1. Ba$_{2}$AlTe$_{4}$ (space group P2$_{1}$/m), electrons as charge carriers: r2SCAN+SOC (remark: The undoped crystal's own electrons and holes change the coefficient by 10 μV/K or more up to 10²¹ per cm³ at 300 K, up to 10²¹ at 600 K and up to 10²¹ at 900 K, and the second set's often at heavier doping and lower temperature too. Those values, of which some even have their sign reversed, hang on the overlap, and on giving electrons and holes the same relaxation time. r2SCAN can close a real gap. HSE06 gives these bands no gap) Seebeck coefficient α for a doping density of 1e+18/cm³ at room temperature -12 uV/K, Seebeck coefficient α for a doping density of 1e+19/cm³ at room temperature -12 uV/K, Seebeck coefficient α for a doping density of 1e+20/cm³ at room temperature 12 uV/K, Seebeck coefficient α for a doping density of 1e+21/cm³ at room temperature 2 uV/K
2. Cs$_{2}$BeF$_{4}$ (caesium tetrafluoroberyllate) (space group Pnma), electrons as charge carriers: HSE06+SOC Seebeck coefficient α for a doping density of 1e+18/cm³ at room temperature -392 uV/K, Seebeck coefficient α for a doping density of 1e+19/cm³ at room temperature -202 uV/K, Seebeck coefficient α for a doping density of 1e+20/cm³ at room temperature -62 uV/K
3. DyP (dysprosium monophosphide) (space group Fm$\bar{3}$m), electrons as charge carriers: r2SCAN+SOC (remark: The undoped crystal's own electrons and holes change the coefficient by 10 μV/K or more up to 10²⁰ per cm³ at 300 K, up to 10²⁰ at 600 K and up to 10²¹ at 900 K, and the second set's often at heavier doping and lower temperature too. Those values hang on the overlap, and on giving electrons and holes the same relaxation time. r2SCAN can close a real gap. In the DFT code and without spin-orbit coupling, HSE06 gives these bands no gap) Seebeck coefficient α for a doping density of 1e+18/cm³ at room temperature -4 uV/K, Seebeck coefficient α for a doping density of 1e+19/cm³ at room temperature -4 uV/K, Seebeck coefficient α for a doping density of 1e+20/cm³ at room temperature -6 uV/K, Seebeck coefficient α for a doping density of 1e+21/cm³ at room temperature -14 uV/K
4. LaInS$_{3}$ (space group Pnma), electrons as charge carriers: r2SCAN+SOC Seebeck coefficient α for a doping density of 1e+18/cm³ at room temperature -497 uV/K, Seebeck coefficient α for a doping density of 1e+19/cm³ at room temperature -301 uV/K, Seebeck coefficient α for a doping density of 1e+20/cm³ at room temperature -130 uV/K, Seebeck coefficient α for a doping density of 1e+21/cm³ at room temperature -21 uV/K
5. AgCuGa2Se4 (space group I-4), holes: r2SCAN+SOC (remark: The undoped crystal's own electrons and holes change the coefficient by 10 μV/K or more up to 10¹⁸ per cm³ at 600 K and up to 10¹⁹ at 900 K, and the second set's often at heavier doping and lower temperature too. Those values, of which some even have their sign reversed, hang on the gap, and on giving electrons and holes the same relaxation time. r2SCAN usually makes a gap too narrow. HSE06 gives these bands a gap of 1.28 eV) Seebeck coefficient α for a doping density of 1e+18/cm³ at room temperature 470 uV/K, Seebeck coefficient α for a doping density of 1e+19/cm³ at room temperature 284 uV/K, Seebeck coefficient α for a doping density of 1e+20/cm³ at room temperature 146 uV/K, Seebeck coefficient α for a doping density of 1e+21/cm³ at room temperature 66 uV/K
6. Na$_{3}$In(PO$_{4}$)$_{2}$ (space group C2/m), free holes: r2SCAN+SOC Seebeck coefficient α for a doping density of 1e+18/cm³ at room temperature 607 uV/K, Seebeck coefficient α for a doping density of 1e+19/cm³ at room temperature 410 uV/K, Seebeck coefficient α for a doping density of 1e+20/cm³ at room temperature 220 uV/K, Seebeck coefficient α for a doping density of 1e+21/cm³ at room temperature 85 uV/K
7. Sr2Pd3O8 (space group R-3m), electrons: r2SCAN+SOC (remark: The undoped crystal's own electrons and holes change the coefficient by 10 μV/K or more up to 10¹⁸ per cm³ at 600 K and up to 10¹⁹ at 900 K, and the second set's often at heavier doping and lower temperature too. Those values hang on the gap, and on giving electrons and holes the same relaxation time. r2SCAN usually makes a gap too narrow. HSE06 gives these bands a gap of 2.35 eV) Seebeck coefficient α for a doping density of 1e+18/cm³ at room temperature -721 uV/K, Seebeck coefficient α for a doping density of 1e+19/cm³ at room temperature -523 uV/K, Seebeck coefficient α for a doping density of 1e+20/cm³ at room temperature -324 uV/K, Seebeck coefficient α for a doping density of 1e+21/cm³ at room temperature -127 uV/K
8. YMoN$_{3}$ (space group C2/c), free holes: r2SCAN+SOC Seebeck coefficient α for a doping density of 1e+18/cm³ at room temperature 526 uV/K, Seebeck coefficient α for a doping density of 1e+19/cm³ at room temperature 330 uV/K, Seebeck coefficient α for a doping density of 1e+20/cm³ at room temperature 146 uV/K, Seebeck coefficient α for a doping density of 1e+21/cm³ at room temperature 55 uV/K
9. Li2Ga2GeS6 (space group Fdd2), electrons: HSE06+SOC Seebeck coefficient α for a doping density of 1e+18/cm³ at room temperature -602 uV/K, Seebeck coefficient α for a doping density of 1e+19/cm³ at room temperature -405 uV/K, Seebeck coefficient α for a doping density of 1e+20/cm³ at room temperature -218 uV/K, Seebeck coefficient α for a doping density of 1e+21/cm³ at room temperature -58 uV/K
10. SrZnF4 (space group I41/a), holes: r2SCAN+SOC (remark: The holes are so heavy that they may hop rather than move in bands, which the calculation assumes) Seebeck coefficient α for a doping density of 1e+18/cm³ at room temperature 783 uV/K, Seebeck coefficient α for a doping density of 1e+19/cm³ at room temperature 585 uV/K, Seebeck coefficient α for a doping density of 1e+20/cm³ at room temperature 389 uV/K, Seebeck coefficient α for a doping density of 1e+21/cm³ at room temperature 207 uV/K
11. Dion–Jacobson rubidium calcium niobate, free holes: r2SCAN+SOC Seebeck coefficient α for a doping density of 1e+18/cm³ at room temperature 746 uV/K, Seebeck coefficient α for a doping density of 1e+19/cm³ at room temperature 547 uV/K, Seebeck coefficient α for a doping density of 1e+20/cm³ at room temperature 349 uV/K, Seebeck coefficient α for a doping density of 1e+21/cm³ at room temperature 151 uV/K
12. Ba$_{2}$GeS$_{4}$ (space group Pnma), free holes: r2SCAN+SOC Seebeck coefficient α for a doping density of 1e+18/cm³ at room temperature 577 uV/K, Seebeck coefficient α for a doping density of 1e+19/cm³ at room temperature 382 uV/K, Seebeck coefficient α for a doping density of 1e+20/cm³ at room temperature 206 uV/K, Seebeck coefficient α for a doping density of 1e+21/cm³ at room temperature 82 uV/K
13. AgPt2Se3 (space group P-3m1), electrons: HSE06+SOC Seebeck coefficient α for a doping density of 1e+18/cm³ at room temperature -471 uV/K, Seebeck coefficient α for a doping density of 1e+19/cm³ at room temperature -282 uV/K, Seebeck coefficient α for a doping density of 1e+20/cm³ at room temperature -130 uV/K, Seebeck coefficient α for a doping density of 1e+21/cm³ at room temperature -38 uV/K
14. Cd$_{3}$O$_{2}$Cl$_{2}$ (space group P2$_{1}$/c), free holes: r2SCAN+SOC Seebeck coefficient α for a doping density of 1e+18/cm³ at room temperature 628 uV/K, Seebeck coefficient α for a doping density of 1e+19/cm³ at room temperature 430 uV/K, Seebeck coefficient α for a doping density of 1e+20/cm³ at room temperature 239 uV/K, Seebeck coefficient α for a doping density of 1e+21/cm³ at room temperature 91 uV/K
15. SiSe$_{2}$ (silicon(IV) selenide) (space group P2$_{1}$/c), electrons as charge carriers: HSE06+SOC Seebeck coefficient α for a doping density of 1e+18/cm³ at room temperature -574 uV/K, Seebeck coefficient α for a doping density of 1e+19/cm³ at room temperature -378 uV/K, Seebeck coefficient α for a doping density of 1e+20/cm³ at room temperature -196 uV/K, Seebeck coefficient α for a doping density of 1e+21/cm³ at room temperature -48 uV/K
16. epsilon-indium sulphide, electrons as charge carriers: r2SCAN+SOC Seebeck coefficient α for a doping density of 1e+18/cm³ at room temperature -212 uV/K, Seebeck coefficient α for a doping density of 1e+19/cm³ at room temperature -70 uV/K